Crystal & Space group & Case & Theory & Remark & Result & measured \\
\hline
SrBiCuS3 & Cmcm & - & AM05 & - & cell volume per atom 22 A^3/atom & - \\
InTe & P6_3/mmc & -2.4% biaxial strain in the (0001) plane & PBE+D3(BJ) & - & a 4.206 Å; c-axis length 17.78 Å; density ρ 5.910 g/cm³; mean nearest-neighbour (NN) spacing 2.807 Å; shortest In–neighbor distance in the first coordination shell 2.778 Å; longest In bond length in the first coordination shell 2.836 Å & unstrained InTe (I4/mcm): density 6.29 g/cm³ (298 K) \\
ordered Ga0.5Al0.5As & R3m & -0.8% biaxial strain in the (0001) plane & DFT (PBEsol) & doubtful & average high-frequency dielectric constant 11.59; orientationally averaged refractive index in the long-wavelength limit 3.404 & - \\
BaFe2NbO6 & R3 & - & DFT (PBEsol) & - & a 5.375 Å; c-axis length 14.46 Å; density ρ 6.032 g/cm³; mean nearest-neighbour (NN) spacing 2.021 Å & - \\